compound & space group & theory & result \\
\hline
hexagonal Sc2Hf3O3 & P63/mmc & r²SCAN & magnetization M 0.00 Bohr magnetons per atom \\
orthorhombic CdSiP2(1 0 0) surface & Pca21 & r²SCAN+rVV10 & surface energy σ 1.02 J/m^2 \\